Computed values

According to r2SCAN+rVV10, the reaction Si-H* + SiH3Cl → Si-SiH3* + HCl on Si0.5Ge0.5(100)(2×1) at 1 ML H coverage (one H on each dimer atom) (slab cell with a surface area of 1.22 nm²) (remark: one random arrangement of the alloy) has a d_TS(H–Cl) of the bond formed in the reaction of 2.03 angstrom, a Si-Si separation at the saddle point (bond formed in the reaction) of 2.64 angstrom, a Si–H separation at the saddle point for the bond that breaks of 1.70 angstrom, a Si–Cl separation at the saddle point for the bond that breaks of 3.03 angstrom and a lower limit of the transition-state imaginary frequency of 324 1/cm.